Calculated properties

Calculations on Cr4Fe5 [I4/mmm] with MEAM (force field) yield a mean atomic volume of 11.8 Å³/atom.
Calculations on Ti2IrSi2 [P4/mbm] with N12 yield a mean atomic volume of 14.3 Å³/atom.
Calculations on HgMgZn$_2$Te$_4$ [Pm] with DFT-PBEsol yield a mean atomic volume of 30.7 Å³/atom.
With SG4, we obtain for Fr2KI3 [P-3m1] a mean atomic volume of 54.6 Å³/atom.
With SevenNet-l3i5 (machine-learned potential), we obtain for Ba3SrO8 [Fmmm] a mean atomic volume of 18.0 Å³/atom.
With DFT (r2SCAN), we obtain for Mg$_2$Sc$_2$Ir$_4$B [I4/mmm] a mean atomic volume of 15.2 Å³/atom.
With DFT (r2SCAN), we obtain for CaLaAl$_2$Si$_2$ [C2/m] a mean atomic volume of 22.8 Å³/atom.
Calculations on Hf2NiP [P21/m] with hybrid DFT (HSE06) yield a mean atomic volume of 16.1 Å³/atom.